Computed values

We ran scalar-relativistic ωB97M-V on a single gas-phase pair of neutral Ca and Bi atoms (lowest-energy electronic solution found, vs. two non-interacting atoms) (remark: not checked against measurements) and found that its E_int at R = 0.3 Å is 9458.1 eV, its E_int at R = 0.35 Å is 6369.1 eV, its E_int at R = 0.4 Å is 4397.4 eV, its E_int at R = 0.45 Å is 3123.3 eV, its E_int at R = 0.5 Å is 2287.0 eV and its E_int at R = 0.6 Å is 1303.8 eV.